Computed values

tetragonal MgPt$_{2}$Al (P4/mmm, #123) by DFT (PBEsol) → density of states within about 0.2 eV of the Fermi level 0.275 states/eV per atom, mean Fermi velocity 7.266 10⁵ m/s, shear modulus (Hill average) 68.96 GPa, Young's modulus (Hill average) 180.7 GPa, elastic constant C11 254.1 GPa, elastic constant C12 92.26 GPa
Sr2MnSnO6 (I4/m) by revM06 → calculated band gap 3.69 eV